Simulation summary

crystal; symmetry; functional; result
Sc2Rh3Zn2; C2/m; r²SCAN; "shear modulus 49.6 GPa; Young's modulus 132 GPa; Poisson ratio 0.33; density 8.04 g/cm³; hydrostatic bulk modulus 123 GPa; universal anisotropy index 0.58"
FeHf6In2; P-62m, no. 189; r²SCAN; "electrons per atom (filled shells, In 5p) 2.5; band centre from the Fermi level (filled shells, In 5p) -2.39 eV"
CGa2LaRu2; P4/mmm, no. 123; r²SCAN; "field gradient Vzz (La) -8.48 ×10²¹ V/m²; field gradient's asymmetry (La) 0.00; quadrupole coupling size (La) 42.3 MHz; highest NQR line (La) 9.05 MHz; field gradient Vzz (Ru) 4.16 ×10²¹ V/m²; field gradient's asymmetry (Ru) 0.04"
AuFe2Ni9; P4/mmm, no. 123; r²SCAN; volume 11.3 Å³/atom
Sr2Pt2In3; C2/m; r²SCAN; "colour CIELAB (L*) 79; colour CIELAB (a*) 0.00; colour CIELAB (b*) 5; colour CIELAB (C*) 5"
Ba3In4Ir4; I-43m, no. 217; r²SCAN; states at the Fermi level 0.90 per eV per atom
C13H14N6O2; P-1, no. 2; r2SCAN+rVV10; "electron mass (at 15° from [1−10]) 3.4 m_e; electron mass (at 15° from [110]) 4.7 m_e; electron mass (at 11° from c) 16 m_e"
Co5IrTe12; C2/m, no. 12; r2SCAN+rVV10; "plasma frequency 3.59 eV; rms Fermi velocity 5.09 ×10⁵ m/s; resistivity times mean free path 20.5 ×10⁻¹⁶ Ω m²; lowest plasma frequency 1.74 eV; highest plasma frequency 4.23 eV; resistivity times mean free path along best axis 14.6 ×10⁻¹⁶ Ω m²"